Calculated properties

With RPBE ΔSCF on r²SCAN+rVV10 geometries, we obtain for a Mo atom (in Cl2MoO; bonded to O and 2 Cl, and to 2 Ir of the surface) of the adsorbed product of the step MoO2Cl2 → MoOCl2* + O* on pristine iridium (111) substrate (coverage 0.98 per nm²) (remark: its lab check passed, but had no case like this; its calibration, in a metal, may not carry over; the product may have lower forms; less sure for a transition metal in a compound) a core-level Mo 3d5/2 binding energy (from the Fermi level, calibrated to one measured line) of 229.20 eV.
Calculations on an N atom (in a molecule with no bond to the surface; bonded to H, N and C; accepting an H bond from O) of intact adsorbed tBuNHNH2 on (101)-oriented α-cristobalite SiO$_2$ with a single-silanol surface concentration of 4.9 × 10¹⁴ cm⁻² (coverage 0.61 per nm²) with PBEsol ΔSCF on r²SCAN+rVV10 geometries (remark: not checked against measurements) yield a core-level N 1s binding-energy shift (relative to N bonded to H, N and C in gaseous tBuNHNH2) of 0.92 eV.
With HSE06 on r²SCAN+rVV10 geometries, we obtain for an unsupported 8-cation-layer ZrO$_2$ (011) slab cleaved from the centrosymmetric orthorhombic Pbcn phase (indexed on a 5.0 × 5.6 × 5.2 Å cell, bare) (remark: not checked against measurements; the Pbcn crystal isn't quite a minimum; it may have no barrier to the lower form; only metastable) a surface energy (mean of both faces) of 1.6 J/m².
With ωB97M-V//ωB97X-D3(BJ), we obtain for an intermediate of the gas-phase ligand exchange MoO2Br2 + TiCl4 → MoO2BrCl + TiBrCl3 (singlet, with both the old and the new bonds) (remark: not checked against measurements) an enthalpy at 298 K relative to the separated reactants of 28.4 kJ/mol.
With hybrid DFT (HSE06), we obtain for a substitutional Pt impurity at the Al site ($\mathrm{Pt_{Al}}$) in wurtzite aluminum nitride (charge +2, spin 1/2, about Cs symmetry, nucleus: Al with 4 N at 1.85 to 1.94 Å, 2.97 Å from the atom with the most spin, mean of 2 alike) a quadrupole coupling eQVzz/h of ²⁷Al of 8.32 MHz, a field-gradient asymmetry η of 0.76, a net spin on the atom (in its Voronoi cell) of 0.000 electrons, a net s spin on the atom (in its PAW sphere) of -0.001 electrons, a net p spin on the atom (in its PAW sphere) of -0.001 electrons and a net d spin on the atom (in its PAW sphere) of 0.001 electrons.
Calculations on the reaction Ni(iPr-amd)2(g) + Al(CH3CH(CH2)CH3)3(g) → NiAl(s) + HiPr-amd(g) + 2 CH3C(CH2)CH3(g) + CH3CHCH2(g) + 2 CH3CCH(g) + CH3CN(g) + HCN(g) + 9/2 H2(g) (HiPr-amd: N,N'-diisopropylacetamidine, iPr-amd: N,N'-diisopropylacetamidinate) with RPBE//rev-vdW-DF2 (remark: this method missed its lab check, putting depositions too far uphill) yield an electronic reaction energy of 5.81 eV, a reaction free energy with each gas at 1 bar (200 °C) of -3.39 eV, a reaction free energy with each gas at 1 bar (300 °C) of -5.00 eV and a reaction free energy with each gas at 1 bar (400 °C) of -6.61 eV.
With r²SCAN molecular dynamics, we obtain for the recoil ejection of TiF from the surface of initially bare TiN(100), with N replaced by 3 F at 1.4 per nm² (kick along the outward normal to the group TiF as a whole, which has 4 Ti-N and 1 Ti-F bonds to the surface and whose Ti lies 1.79 Å below the highest atom, 0.71 nm² cell at 0 K, one trajectory after a recoil of 8.397 eV) a force pulling the TiF back (at 120.68 fs) of 0.49 eV/Å and a force pulling the TiF back (at 151.56 fs) of 0.24 eV/Å.
Calculations on gaseous WOCl4(thf) (name: tetrachlorooxo(tetrahydrofuran)tungsten) with binary-encounter-Bethe (BEB) theory on Hartree-Fock orbitals with an ωB97M-V threshold (remark: not checked against measurements; its ionization threshold is unsure) yield an electron-impact ionization rate coefficient (Maxwellian electrons, kT = 2 eV) of 3.1e-16 m³/s, an electron-impact ionization rate coefficient (Maxwellian electrons, kT = 3 eV) of 3.4e-15 m³/s, an electron-impact ionization rate coefficient (Maxwellian electrons, kT = 5 eV) of 2.7e-14 m³/s and an electron-impact ionization rate coefficient (Maxwellian electrons, kT = 10 eV) of 1.7e-13 m³/s.
Calculations on Cl diffusion along the Σ5 (310)[001] symmetric tilt grain boundary in fcc Rh with DFT (r2SCAN) (remark: this method missed its lab check) yield an activation energy including any defect formation (along [1-30]) of 1.42 eV.
Calculations on substitutional Ni on the Ga site at the P-core undissociated 60° dislocation in cubic gallium phosphide in F$\bar{4}$3m, #216 (Burgers vector 1/2⟨110⟩, line along ⟨110⟩, glide plane (111), core structure: glide set, with a 5/7 ring and a single period, one defect per 15.4 Å of line) with HSE06 on r²SCAN geometries (remark: not checked against measurements) yield a most stable charge state (at the core, Fermi level at mid-gap) of 1 e, a most stable charge state (in the bulk, Fermi level at mid-gap) of -1 e, a transition level above the bulk valence band (0/-1, in the bulk) of 0.38 eV and a transition level above the bulk valence band (-1/-2, in the bulk) of 1.64 eV.
With DFT (r2SCAN), we obtain for a substrate-free layer, 1.78 nm thick, parallel to the (10$\bar{1}$1) plane of hexagonal titanium in P6$_3$/mmc, #194 (16 atomic layers, both faces Ti-terminated and cut 0.37 Å above the next layer, 300 K, current along [1-210]) (remark: not checked against measurements; magnetic here, unlike the bulk, perhaps spuriously; functionals differ widely on its moments) a ballistic conductance per width of 11.4 G₀/nm, a ballistic conductance per cross-sectional area of 0.497 ×10¹⁵ S/m², a ratio to the bulk's ballistic conductance per area of 0.813, a ratio to the bulk's conductivity (at the same constant relaxation time) of 0.758 and a share of the ballistic conductance in the majority spin channel of 46 %.
Calculations on the band of the Ga-N stretch of NH2 bonded to Ga (mixed with the torsion of NH2 bonded to Ga; 11 modes per cell) on GaN(0001), with NH2 on three in four of the top Ga atoms and NH3 on the rest (1.0 nm² cell) with DFT-PBEsol (remark: the slab has an unscreened polarization field) yield a mean length of the stretching bonds of 1.923 Å.